DFT results

a bilayer of MoSSe (S-Mo-Se from the bottom) on MoSSe (Se-Mo-S from the bottom) in AbA BcB stacking, at -2% biaxial strain, sites lettered from the bottom, anions in capitals / r²SCAN+rVV10 (remark: not checked against measurements) / bottom-to-top interlayer electron transfer Δn: 1.89 ×10¹² cm⁻²